Simulation summary

Task: estimate the DFT-r2SCAN result for Ti2S3 (space group P2_1/m).
Answer: optical dielectric constant (real part, 633 nm) 5.8 and ε_2 at 633 nm 6.6

Task: estimate the DFT-r2SCAN result for CaZrIr2Al (space group I-4m2).
Answer: optical dielectric constant (real part, 633 nm) 5.2 and ε_2 at 633 nm 19

Task: estimate the DFT-r2SCAN result for Sr2PdCu4Sb3 (space group P-4m2).
Answer: optical dielectric constant (real part, 633 nm) 6.2 and ε_2 at 633 nm 16

Q: What does DFT-r2SCAN give for PdAuAl2 (space group P4/mmm)?
A: The optical dielectric constant (real part, 633 nm) is -6.2 and the ε_2 at 633 nm is 22.

Task: estimate the DFT-r2SCAN result for ScMg5Ag4 (space group P4/mmm).
Answer: optical dielectric constant (real part, 633 nm) -12 and ε_2 at 633 nm 16

Task: estimate the DFT-r2SCAN result for Y4Ni3Rh (space group Pmm2).
Answer: optical dielectric constant (real part, 633 nm) -5.3 and ε_2 at 633 nm 22

Q: What does DFT-r2SCAN give for Hf4NbRu5 (space group P4/mmm)?
A: The optical dielectric constant (real part, 633 nm) is 9.7 and the ε_2 at 633 nm is 25.

Task: estimate the DFT-r2SCAN result for Ca2IrPd3Sn4 (space group P-4m2).
Answer: optical dielectric constant (real part, 633 nm) -10 and ε_2 at 633 nm 13

Q: What does DFT-r2SCAN give for Pd5ZnSe (space group P4/mmm)?
A: The optical dielectric constant (real part, 633 nm) is -9.8 and the ε_2 at 633 nm is 22.

Task: estimate the DFT-r2SCAN result for La2Zn2Ga (space group Cmmm).
Answer: optical dielectric constant (real part, 633 nm) -2.9 and ε_2 at 633 nm 20

Q: What does DFT-r2SCAN give for Sc2IrPd (space group P4/mmm)?
A: The optical dielectric constant (real part, 633 nm) is -2.8 and the ε_2 at 633 nm is 12.

Task: estimate the DFT-r2SCAN result for ZnGa4Al (space group C2/c).
Answer: optical dielectric constant (real part, 633 nm) -49 and ε_2 at 633 nm 28

Q: What does DFT-r2SCAN give for LaNi2Ge (space group R-3m)?
A: The optical dielectric constant (real part, 633 nm) is -5.2 and the ε_2 at 633 nm is 14.

Task: estimate the DFT-r2SCAN result for La2Pt4AgSb3 (space group P-4m2).
Answer: optical dielectric constant (real part, 633 nm) 4.3 and ε_2 at 633 nm 15

Task: estimate the DFT-r2SCAN result for Hf2IrCu (space group P2_1/m).
Answer: optical dielectric constant (real part, 633 nm) -0.34 and ε_2 at 633 nm 19

Q: What does DFT-r2SCAN give for CaIrZn2 (space group Cmcm)?
A: The optical dielectric constant (real part, 633 nm) is -9.3 and the ε_2 at 633 nm is 26.